First-principles data

When the nonpolar orthorhombic Pbcn polymorph of Hf₀.₂₅Zr₀.₇₅O₂ at an Ti cation fraction of 3.12% (zero external stress, random alloy modelled by one Zr₂₄Hf₇TiO₆₄ SQS) is calculated with r2SCAN (remark: not checked against measurements), the energy difference from the polar Pca2_1 phase, E − E(Pca2_1) is 49.7 meV per formula unit.
We ran PBEsol on La/H co-doped Hf₀.₅Zr₀.₅O₂ (antipolar o-phase, Pbca, 3.12% La on cation sites, 1.56% H on anion sites) (zero external stress, random alloy modelled by one Zr₁₆Hf₁₅LaO₆₃H SQS) (remark: not checked against measurements) and found that its energy difference from the polar Pca2_1 phase, E − E(Pca2_1) is -10.1 meV per formula unit.
When orthorhombic antipolar ZrO₂ (space group No. 61, Pbca) containing yttrium on 12.5% and tungsten on 6.25% of its cation sites (zero external stress, random alloy modelled by one Zr₂₆Y₄W₂O₆₄ SQS) is calculated with r2SCAN (remark: not checked against measurements), the energy difference from the polar Pca2_1 phase, E − E(Pca2_1) is -1.9 meV per formula unit.
We ran LDA on orthorhombic antipolar ZrO₂ (space group No. 61, Pbca) containing germanium on 6.25% and titanium on 6.25% of its cation sites (zero external stress, random alloy modelled by one Zr₂₈Ge₂Ti₂O₆₄ SQS) (remark: not checked against measurements; the polar phase is strongly distorted) and found that its energy difference from the polar Pca2_1 phase, E − E(Pca2_1) is 15.0 meV per formula unit.
We ran HSE06 on r2SCAN+rVV10 geometries on Hf₀.₅Zr₀.₅O₂ in the tetragonal P42/nmc phase with 6.25% zinc and 6.25% tungsten substitution on the cation sublattice (zero external stress, random alloy modelled by one Hf₁₄Zr₁₄Zn₂W₂O₆₄ SQS) (remark: the same calculation in r2SCAN+rVV10 missed its lab check) and found that its energy difference from the polar Pca2_1 phase, E − E(Pca2_1) is 19.4 meV per formula unit.
We ran HSE06 on r2SCAN+rVV10 geometries on antipolar orthorhombic (Pbca) Hf₀.₇₅Zr₀.₂₅O₂ doped with 12.5 cat.% Sc, charge-compensated by oxygen vacancies on 3.12% of the O sites (zero external stress, random alloy modelled by one Hf₂₁Zr₇Sc₄O₆₂ SQS) (remark: not checked against measurements) and found that its energy difference from the polar Pca2_1 phase, E − E(Pca2_1) is -1.2 meV per formula unit.
When antipolar orthorhombic (Pbca) Hf0.5Zr0.5O2 with Ca on 6.25% of the cation sites and Ta on 12.5% of the cation sites (stress-free, one quasi-random Hf13Zr13Ta4Ca2O64 cell) is calculated with r2SCAN+rVV10 (remark: not checked against measurements), the energy difference from the polar Pca2_1 phase, E − E(Pca2_1) is -15.0 meV per formula unit.
We ran LDA on antipolar orthorhombic (Pbca) HfO2 with Al on 12.5% of the cation sites and Mo on 6.25% of the cation sites (stress-free, one quasi-random Hf26Al4Mo2O64 cell) (remark: not checked against measurements) and found that its energy difference from the polar Pca2_1 phase, E − E(Pca2_1) is 11.8 meV per formula unit.
We ran HSE06 on r2SCAN+rVV10 geometries on HfO₂:Na (6.25 cat%) in the monoclinic P21/c phase with compensating V_O on 4.69% of sites (zero external stress, random alloy modelled by one Hf₃₀Na₂O₆₁ SQS) (remark: not checked against measurements) and found that its energy difference from the polar Pca2_1 phase, E − E(Pca2_1) is -57.5 meV per formula unit.
We ran r2SCAN+rVV10 on Hf₀.₂₅Zr₀.₇₅O₂ in the tetragonal P42/nmc structure with Ca replacing 6.25% of the cations, charge-balanced by vacancies on 3.12% of the O sites (zero external stress, random alloy modelled by one Zr₂₃Hf₇Ca₂O₆₂ SQS) (remark: this method missed its lab check; the tetragonal cell is distorted, and is tetragonal only on average) and found that its energy difference from the polar Pca2_1 phase, E − E(Pca2_1) is -25.8 meV per formula unit.
When orthorhombic antipolar ZrO₂ (space group No. 61, Pbca) containing barium on 3.12% and molybdenum on 3.12% of its cation sites (zero external stress, random alloy modelled by one Zr₃₀BaMoO₆₄ SQS) is calculated with r2SCAN (remark: not checked against measurements), the energy difference from the polar Pca2_1 phase, E − E(Pca2_1) is -10.6 meV per formula unit.
When ZrO₂ in the tetragonal P42/nmc phase with 12.5% scandium and 6.25% molybdenum substitution on the cation sublattice (zero external stress, random alloy modelled by one Zr₂₆Sc₄Mo₂O₆₄ SQS) is calculated with r2SCAN+rVV10 (remark: this method missed its lab check), the energy difference from the polar Pca2_1 phase, E − E(Pca2_1) is -6.6 meV per formula unit.
When orthorhombic antipolar ZrO₂ (space group No. 61, Pbca) containing calcium on 6.25% and tantalum on 12.5% of its cation sites (zero external stress, random alloy modelled by one Zr₂₆Ta₄Ca₂O₆₄ SQS) is calculated with LDA (remark: not checked against measurements), the energy difference from the polar Pca2_1 phase, E − E(Pca2_1) is -10.2 meV per formula unit.
When P21/c ZrO₂ with 3.12% of the cations replaced by Ge and 3.12% by Sn (zero external stress, random alloy modelled by one Zr₃₀GeSnO₆₄ SQS) is calculated with r2SCAN+rVV10 (remark: not checked against measurements), the energy difference from the polar Pca2_1 phase, E − E(Pca2_1) is -28.5 meV per formula unit.
When Hf₀.₇₅Zr₀.₂₅O₂:Ca (6.25 cat%) in the monoclinic P21/c phase with compensating V_O on 3.12% of sites (zero external stress, random alloy modelled by one Hf₂₃Zr₇Ca₂O₆₂ SQS) is calculated with PBEsol (remark: not checked against measurements), the energy difference from the polar Pca2_1 phase, E − E(Pca2_1) is -45.0 meV per formula unit.
We ran r2SCAN on orthorhombic antipolar ZrO₂ (space group No. 61, Pbca) containing scandium on 6.25% and tungsten on 3.12% of its cation sites (zero external stress, random alloy modelled by one Zr₂₉Sc₂WO₆₄ SQS) (remark: not checked against measurements) and found that its energy difference from the polar Pca2_1 phase, E − E(Pca2_1) is -7.4 meV per formula unit.
When Hf₀.₅Zr₀.₅O₂:Cr (12.5 cat%) in the monoclinic P21/c phase with compensating V_O on 3.12% of sites (zero external stress, random alloy modelled by one Hf₁₄Zr₁₄Cr₄O₆₂ SQS) is calculated with r2SCAN+rVV10 (remark: not checked against measurements), the energy difference from the polar Pca2_1 phase, E − E(Pca2_1) is -47.4 meV per formula unit.
We ran HSE06 on r2SCAN+rVV10 geometries on Hf₀.₂₅Zr₀.₇₅O₂:Al (12.5 cat%) in the monoclinic P21/c phase with compensating V_O on 3.12% of sites (zero external stress, random alloy modelled by one Zr₂₁Hf₇Al₄O₆₂ SQS) (remark: not checked against measurements; a more distorted form of the stress-free polar phase is lower) and found that its energy difference from the polar Pca2_1 phase, E − E(Pca2_1) is -55.8 meV per formula unit.
When ZrO₂ in the tetragonal P42/nmc phase with 3.12% yttrium and 3.12% vanadium substitution on the cation sublattice (zero external stress, random alloy modelled by one Zr₃₀YVO₆₄ SQS) is calculated with r2SCAN+rVV10 (remark: this method missed its lab check), the energy difference from the polar Pca2_1 phase, E − E(Pca2_1) is -6.4 meV per formula unit.
When P21/c Hf₀.₅Zr₀.₅O₂ with 6.25% of the cations replaced by Ba and 12.5% by Ta (zero external stress, random alloy modelled by one Hf₁₃Zr₁₃Ta₄Ba₂O₆₄ SQS) is calculated with LDA (remark: not checked against measurements; the monoclinic phase is strongly distorted), the energy difference from the polar Pca2_1 phase, E − E(Pca2_1) is -46.2 meV per formula unit.
We ran LDA on tetragonal (P42/nmc) Hf0.75Zr0.25O2 with Si on 6.25% of the cation sites (stress-free, one quasi-random Hf23Zr7Si2O64 cell) (remark: the same calculation in r2SCAN+rVV10 missed its lab check; the tetragonal cell is distorted, and is tetragonal only on average) and found that its energy difference from the polar Pca2_1 phase, E − E(Pca2_1) is -18.2 meV per formula unit.
When non-polar orthorhombic (Pbcn) Hf0.5Zr0.5O2 with C on 3.12% of the anion sites and compensating vacancies on 3.12% of the O sites (stress-free, one quasi-random Hf16Zr16C2O60 cell) is calculated with r2SCAN (remark: not checked against measurements), the energy difference from the polar Pca2_1 phase, E − E(Pca2_1) is 129.1 meV per formula unit.
We ran HSE06 on r2SCAN+rVV10 geometries on HfO₂:Tb (12.5 cat%) in the monoclinic P21/c phase with compensating V_O on 3.12% of sites (zero external stress, random alloy modelled by one Hf₂₈Tb₄O₆₂ SQS) (remark: not checked against measurements) and found that its energy difference from the polar Pca2_1 phase, E − E(Pca2_1) is -40.8 meV per formula unit.
When monoclinic (P21/c) ZrO2 with Sr on 3.12% of the cation sites and Ta on 6.25% of the cation sites (stress-free, one quasi-random Zr29Ta2SrO64 cell) is calculated with r2SCAN+rVV10 (remark: not checked against measurements), the energy difference from the polar Pca2_1 phase, E − E(Pca2_1) is -29.1 meV per formula unit.